Calculations on the reaction N-[C4H8O]* + HfCp(NMe2)3 → N-Hf(C5H5)(NMe2)2* + [C4H8O]NMe2* (HfCp(NMe2)3 = (cyclopentadienyl)tris(dimethylamido)hafnium) at a full inhibitor layer of butanal (bound by butanal → C4H8O*; 0.9 per nm²) on amorphous Si₃N₄ film surface with NH₂ and NH site densities of 4.3 and 4.3 nm⁻², respectively (1.16 nm² slab cell, gas phase at 10 Pa) with transition-state theory on rev-vdW-DF2//r2SCAN+rVV10 (remark: not checked against measurements; a structure isn't fully relaxed; from a constrained structure, not a true saddle; its edge-sharing tetrahedra may be unusually reactive; one patch of a glass that a learned potential made; the slab has a lower form; with estimated vibrations) yield a log k (base 10, k in s⁻¹) for the surface reaction from the adsorbed state at 250 °C of -41.2.
Calculations on the reaction O-H* + Hf(NEtMe)4 → O-Hf(NEtMe)3* + HNEtMe (Hf(NEtMe)4 = tetrakis(ethylmethylamido)hafnium) at a full inhibitor layer of butylphosphonic acid (bound by BuPO3H2 + OH* → PC4H10O3* + H2O; 3.3 per nm²), less one molecule per cell, on amorphous HfO₂ surface bearing 6.7 OH groups per nm² (1.19 nm² slab cell, gas phase at 10 Pa) with transition-state theory on rev-vdW-DF2//r2SCAN+rVV10 (remark: not checked against measurements; one patch of a glass that a learned potential made; with estimated vibrations) yield a log k (base 10, k in s⁻¹) for the surface reaction from the adsorbed state at 250 °C of 2.9.
With transition-state theory on optB88-vdW//r2SCAN+rVV10, we obtain for the reaction O-H* + RuO4 → O-RuO3(OH)* at a full inhibitor layer of trimethoxy(phenyl)silane (bound by SiPh(OMe)3 + H* → SiC8H11O2* + CH4O; 2.1 per nm²), less one molecule per cell, on amorphous SiO₂ surface bearing 4.1 OH groups per nm² (1.45 nm² slab cell, gas phase at 10 Pa) (remark: not checked against measurements; a lower path may exist; one patch of a glass that a learned potential made; the reference layer relaxed to a lower form; the slab has a lower form; with estimated vibrations) a log k (base 10, k in s⁻¹) for the surface reaction from the adsorbed state at 250 °C of -1.8.
With transition-state theory on rev-vdW-DF2//r2SCAN+rVV10, we obtain for the reaction HfCp(OMe)3 → C8H13HfO3* + H* (by C-H scission, with the H going to the surface's N; HfCp(OMe)3 = (cyclopentadienyl)trimethoxohafnium) on bare TiN(100) surface (1.16 nm² slab cell, gas phase at 10 Pa) (remark: this method missed its lab check on sticking probabilities; crowded by its periodic images) a log k (base 10, k in s⁻¹) for the surface reaction from the adsorbed state at 250 °C of 2.1.
Calculations on the reaction [C5HF6O2]* + Hf(NMe2)4 → NMe2* + [C5HF6O2]Hf(NMe2)3* (Hf(NMe2)4 = tetrakis(dimethylamido)hafnium) at a full inhibitor layer of hexafluoroacetylacetone (enol) (bound by Hhfac → C5HO2F6* + ½ H2; 2.5 per nm²) on pristine Ru(0001) (1.57 nm² slab cell, gas phase at 10 Pa) with transition-state theory on optB88-vdW//r2SCAN+rVV10 (remark: not checked against measurements; from a constrained structure, not a true saddle; with estimated vibrations) yield a log k (base 10, k in s⁻¹) for the surface reaction from the adsorbed state at 250 °C of -18.6.
Calculations on the reaction SiMe(NMe2)3 → SiMe(NMe2)2* + NMe2* (SiMe(NMe2)3 = tris(dimethylamino)(methyl)silane) on pristine Cu(111) (0.88 nm² slab cell, gas phase at 10 Pa) with transition-state theory on rev-vdW-DF2//r2SCAN+rVV10 (remark: this method missed its lab check on sticking probabilities; crowded by its periodic images; with estimated vibrations) yield a log k (base 10, k in s⁻¹) for the surface reaction from the adsorbed state at 250 °C of 0.9.
With transition-state theory on HSE06-D3(BJ)//r2SCAN+rVV10, we obtain for the reaction O-[C3H9Si]* + MoO2Br2 → O-MoO2Br* + [C3H9Si]Br at a full inhibitor layer of (dimethylamino)trimethylsilane (bound by SiMe3(NMe2) + H* → SiC3H9* + C2H7N; 2.7 per nm²), less one molecule per cell, on amorphous Al₂O₃ surface bearing 7.2 OH groups per nm² (1.11 nm² slab cell, gas phase at 10 Pa) (remark: not checked against measurements; one patch of a glass that a learned potential made; the slab has a lower form; with estimated vibrations) a log k (base 10, k in s⁻¹) for the surface reaction from the adsorbed state at 400 °C of 0.8.
Calculations on the reaction [C2H3O2]* + MoCl5 → Cl* + [C2H3O2]MoCl4* at a full inhibitor layer of acetic acid (bound by AcOH → C2H3O2* + ½ H2; 7.4 per nm²), less one molecule per cell, on pristine W(110) (1.48 nm² slab cell, gas phase at 10 Pa) with transition-state theory on optB88-vdW//r2SCAN+rVV10 (remark: not checked against measurements; an upper limit; each molecule is taken to wait as the bound ion; from a constrained structure, not a true saddle; the adsorbed precursor is ionized, so this holds only at about one per cell; the true top may be higher; with estimated vibrations) yield a log k (base 10, k in s⁻¹) for the surface reaction from the adsorbed state at 400 °C of -12.1.